We ran LAK on r²SCAN geometries on the 24 Ga atoms in amorphous InGaZnO4 of low density (4.75 g/cm³) (defect-free, quenched sample 7) (remark: such values missed their lab check; a learned potential made the glass) and found that its mean absolute ⁷¹Ga NQCC (C_Q) over all Ga nuclei is 17.1 MHz, its ⟨abs(C_Q)⟩ of ⁷¹Ga over the 18 sites with 4 Ga–O bonds each is 17.5 MHz and its ⟨abs(C_Q)⟩ of ⁷¹Ga over the 6 sites with 5 Ga–O bonds each is 15.7 MHz.